Simulation summary

Task: estimate the r²SCAN result for Cm$_{2}$Au$_{2}$In (P4/mbm, No. 127).
Answer: formation energy per atom -0.78 eV/atom

Q: What does r²SCAN give for MgAc2ZrO6 (C2/m)?
A: The average volume per atom is 13.8 Å³ per atom.